Computed values

Within ωB97X-D3(BJ), the gas-phase ligand exchange Cu(dmap)2 + SiH2Cl2 → Cu(dmap)Cl + SiH2ClOCH(CH2N(CH3)2)(CH3) (dmap: 1-dimethylamino-2-propoxide) is found to have a Cu-O distance (reacting bond in the first reactant) of 1.88 Å, a Cu-O Mayer bond order (reacting bond in the first reactant) of 1.17, a Hirshfeld charge on the Cu in the first reactant of 0.57 e, a Si-Cl distance (reacting bond in the second reactant) of 2.04 Å, a Si-Cl Mayer bond order (reacting bond in the second reactant) of 1.18 and a Hirshfeld charge on the Si in the second reactant of 0.35 e. Within PBE0-D3(BJ), gaseous Cu(dmap)2 (dmap: 1-dimethylamino-2-propoxo) is found to have a Cu-O distance (centre to ligand) of 1.863 Å, a Cu-N distance (centre to ligand) of 2.061 Å, an intrinsic atomic orbital charge on the central Cu of 1.18 e and a Bader charge on the central Cu of 1.10 e. gaseous Cu(OEt)⁻ (doublet, anion of: ethoxocopper) was studied in ωB97X-D3(BJ), where its Cu-O distance equals 1.892 Å. gaseous Cu(OH)(Me-amd) (name: (N,N'-dimethylacetamidinato)(hydroxo)copper) was studied in ωB97X-D3(BJ), where its Cu-O distance equals 1.781 Å, its Cu-N distance (center to ligand) equals 1.970 Å, its N-Cu-N angle equals 67 degrees, its smallest N-Cu-O angle equals 145 degrees and its largest N-Cu-O angle equals 148 degrees.